an interstitial nitrogen impurity at a Σ5 [001](310) symmetric tilt boundary in RuAl (CsCl structure) (1.18 solute atoms/nm²) was studied in r²SCAN, where its shortest N-Al distance equals 1.80 Å, its shortest N-Ru distance equals 2.11 Å, its Bader charge of the N solute equals -2.10 e and its expansion normal to the boundary, relative to the clean one equals 0.07 Å.